crystal & space group & functional & result \\
\hline
Ba2Ca2SiGeSe8 & Pm & MACE-MPA-0 (machine-learned potential) & lowest zone-center optical phonon frequency (negative if imaginary) -51.22 cm^-1 \\
tetragonal CuAlBaAs2 & I-4m2 & PBEsol & DOS near E_F (about ±0.2 eV) 0.121 states/eV per atom; arithmetic mean of the Voigt and Reuss shear moduli 30.50 GPa; Young's modulus E in the Hill approximation 78.82 GPa; elastic tensor component C11 138.1 GPa; elastic tensor component C12 24.61 GPa; elastic tensor component C13 36.09 GPa \\
Ga2InAsS3 & Cm & r²SCAN & D_calc 4.198 g/cc; average nearest-neighbor distance ⟨d_NN⟩ 2.311 Å; unit-cell parameter a 13.24 Å; b-axis lattice constant 3.876 Å; c-axis lattice parameter 6.654 Å; β (conventional cell) 99.80 ° \\
cubic IrKRbCsBr6 & F-43m & MS-PBEl & CBM effective mass 0.70 m_0 \\